First-principles data

GGA-PBEsol predicts that the (10-10) surface plane of magnesium copper phosphide (MgCuP) in No. 186 (film thickness 13.7 Å) has a work function of 4.58 eV.